{"formula": "rhombohedral Hf₃Zr₂N₅", "sg": "R3̄m", "case": "+2% uniaxial strain along [1-100], other dimensions held", "xc": "r2SCAN", "mean distance to the nearest neighbour [Å]": 2.255, "shortest distance from Zr to its first shell of neighbours [Å]": 2.322, "longest distance from Zr to its first shell of neighbours [Å]": 2.356}
{"formula": "YAl3N4", "sg": "Pm", "case": "on the lattice of InAl3N4", "xc": "PBE", "mean distance to the nearest neighbour [Å]": 1.909, "mean distance from the Y site to its 4 nearest neighbours [Å]": 2.172}
{"formula": "InAl2GaP3Sb", "sg": "P1", "case": "on the lattice of InAl2GaAs3Sb", "xc": "r2SCAN", "mean distance to the nearest neighbour [Å]": 2.477, "mean distance from the P site to its 4 nearest neighbours [Å]": 2.517}
{"formula": "orthorhombic CoAuInBi", "sg": "Pmn2₁", "case": "+1.5% shear strain between [001] and [010]", "xc": "r2SCAN", "mean distance to the nearest neighbour [Å]": 2.654, "shortest distance from Au to its first shell of neighbours [Å]": 2.736, "longest distance from Au to its first shell of neighbours [Å]": 3.491}
{"formula": "orthorhombic Zn₃S₂Se", "sg": "C222", "case": "+2.4% uniaxial strain along [010], other dimensions held", "xc": "PBE", "mean distance to the nearest neighbour [Å]": 2.430, "shortest distance from S to its first shell of neighbours [Å]": 2.407, "longest distance from S to its first shell of neighbours [Å]": 2.441}
{"formula": "Pb₄SSeTe₂", "case": "two-dimensional structure", "xc": "rev-vdW-DF2", "mean distance to the nearest neighbour [Å]": 2.939, "height between the outermost atoms [Å]": 9.486, "lattice constant a [Å]": 4.450, "mean distance from the Pb site to its first shell of neighbours [Å]": 3.007}
{"formula": "Al₄TeSeS₂", "case": "two-dimensional structure", "xc": "PBE", "mean distance to the nearest neighbour [Å]": 2.397, "height between the outermost atoms [Å]": 5.169, "lattice constant a [Å]": 3.773, "lattice constant b [Å]": 6.489, "mean distance from the Al site to its 4 nearest neighbours [Å]": 2.491}
{"formula": "Ta2Al3C4", "sg": "P63/mmc", "case": "+2% biaxial strain in the (11-20) plane, other dimensions held", "xc": "r2SCAN", "mean distance to the nearest neighbour [Å]": 2.069, "shortest distance from Ta to its first shell of neighbours [Å]": 2.221, "longest distance from Ta to its first shell of neighbours [Å]": 2.510}
{"formula": "4H-ZnS", "sg": "P63mc", "case": "+3.6% biaxial strain in the (0001) plane, other dimensions held", "xc": "PBE", "mean distance to the nearest neighbour [Å]": 2.391, "shortest distance from Zn to its first shell of neighbours [Å]": 2.389, "longest distance from Zn to its first shell of neighbours [Å]": 2.425}
{"formula": "orthorhombic WCrO₆", "sg": "Cmm2", "case": "+1.8% shear strain between [010] and [001]", "xc": "PBE", "mean distance to the nearest neighbour [Å]": 1.718, "shortest distance from W to its first shell of neighbours [Å]": 1.774, "longest distance from W to its first shell of neighbours [Å]": 2.162}
{"formula": "monoclinic Zr₅CN₄", "sg": "C2/m", "case": "+3% biaxial strain in the (100) plane, other dimensions held", "xc": "r2SCAN", "mean distance to the nearest neighbour [Å]": 2.313, "shortest distance from C to its first shell of neighbours [Å]": 2.292, "longest distance from C to its first shell of neighbours [Å]": 2.342}
{"formula": "HfSnSSe₃", "case": "two-dimensional structure, +1.5% biaxial strain in its plane", "xc": "PBEsol", "mean distance to the nearest neighbour [Å]": 2.615, "height between the outermost atoms [Å]": 3.119, "shortest distance from Sn to its first shell of neighbours [Å]": 2.677, "longest distance from Sn to its first shell of neighbours [Å]": 2.836}